Calculated properties

wurtzite lithium fluoride in P6$_{3}$mc (-1% biaxial strain parallel to (0001)) was studied in GW (G0W0@PBE), where its calculated bandgap energy equals 12.12 eV. As measured, unstrained LiF (rock salt, Fm-3m) has a band gap of 13.7 eV (mostly low-temperature values).
Within HSE06@PBE, cerussite (lead(II) carbonate) in Pnma (+1% biaxial strain parallel to (001)) is found to have a calculated direct gap E$_{g}$,dir of 4.900 eV. When unstrained PbCO3 (Pnma) is measured, the band gap is 4.4 eV.
A sheet of VWSe4 (on the lattice of MoWSe4) was studied in DFT (PBE) (remark: doubtful), where its vacuum work function equals 5.34 eV.
Ca$_{2}$Cr$_{2}$O$_{5}$ in Pbam (ε$_{biax}$ = +2% in the (001) plane, all other strains zero) was studied in PET-OMat-S (machine-learned potential) (remark: not the ground state), where its E$_{strained}$ − E$_{unstrained}$ equals 6.894 meV atom⁻¹ and its average of the two in-plane principal stresses (tension taken as positive) equals 4.293 GPa.
Within DFT (PBEsol), PtNi$_{3}$Ge$_{4}$ in Pm is found to have an average DOS within approximately ±0.2 eV of the Fermi level of 0.309 states/eV per atom.
Ba$_{2}$SnTiO$_{6}$ in Amm2 (+3% [010] uniaxial strain, lateral dimensions fixed) was studied in DFT (PBEsol) (remark: doubtful), where its E$_{strained}$ − E$_{unstrained}$ equals 8.461 meV atom⁻¹.
Within PBE+D3(BJ), HfSeTe in P$\bar{6}$m2 is found to have a D$_{calc}$ of 8.072 g cm⁻³, an average nearest-neighbor distance of 2.788 Å, a lattice parameter along the a axis of 3.715 Å, a c lattice constant of 13.26 Å and a mean Hf-site bond distance (CN = 6) of 2.788 Å.
Within DFT (PBE), NbSiC$_{2}$ in P3m1 is found to have a C$_{33}$ of 373.6 GPa and a C$_{44}$ of 39.07 GPa.
ZrTiN2 in P4/mmm (+2.4% biaxial strain in the (001) plane, other dimensions held) was studied in PW91, where its average DOS within approximately ±0.2 eV of the Fermi level equals 0.456 states/eV per atom and its mean Fermi velocity ⟨v$_{F}$⟩ equals 6.806 10⁵ m/s.
Within GFN1-xTB (tight binding), In$_{2}$GaAl$_{2}$P$_{5}$ in R3m is found to have a volume per atom of 23.3 A^3/atom.
TiTaRu$_{2}$ in P4/mmm was studied in DFT (PBEsol), where its formation energy from the elements equals -0.53 eV atom⁻¹.
Within BLYP, Sn4ZnS5 in I4/mmm (on the lattice of Sn4ZnSe5) is found to have a calculated direct gap E$_{g}$,dir of 1.121 eV.
Cu$_{2}$CdSnO$_{4}$ in C2/m was studied in LDA+U, where its calculated direct gap E$_{g}$,dir equals 0.630 eV.
WMoSe$_{2}$Te$_{2}$ in P$\bar{6}$m2 was studied in PBE+rVV10L (remark: doubtful: it includes the strain energy of another functional's geometry), where its formation energy from the elements equals -0.36 eV atom⁻¹.
GaBN$_{2}$ in R3m (under an applied pressure of 10 GPa) was studied in HSE06@PBE, where its calculated bandgap energy equals 4.15 eV.
Within rev-vdW-DF2, BiVC$_{2}$ in P3m1 (remark: doubtful: it includes the strain energy of another functional's geometry) is found to have a formation energy from the elements of 0.88 eV atom⁻¹.
A sheet of HfZrSeS$_{3}$O$_{2}$ (biaxial in-plane strain ε = +2%) was studied in HSEsol, where its calculated bandgap energy equals 2.51 eV.
Within DFT (PBEsol), a sheet of TiSnSe$_{4}$ (biaxial in-plane strain ε = +1.6%) is found to have a vacuum work function of 5.88 eV.
Mg$_{3}$Be$_{3}$Zn$_{2}$S$_{8}$ in C2/m was studied in DFT (PBE), where its calculated direct gap E$_{g}$,dir equals 1.828 eV.
CoNi3Si4 in R3 (+2% uniaxial strain along [0001]) was studied in DFT-LDA, where its volume per atom equals 10.7 A^3/atom.
gadolinium(II) oxide in R3m was studied in MACE-MPA-0 (machine-learned potential), where its volume per atom equals 19.3 A^3/atom.
Within r2SCAN+SOC, ordered SnS$_{0.5}$Se$_{0.5}$ in Pmm2 (-1% biaxial strain parallel to (001)) is found to have a volume per atom of 26.0 A^3/atom.
Within r2SCAN+rVV10, MgPb$_{3}$Cd$_{2}$O$_{6}$ in P4mm (under an applied pressure of 3 GPa) is found to have a directional harmonic mean hole mass ⟨1/m$_{h}$*⟩⁻¹ of 1.109 m_0.
Within DFT (PBEsol), Zr$_{2}$Co$_{2}$AsSb in R3m is found to have a formation energy from the elements of -0.87 eV atom⁻¹.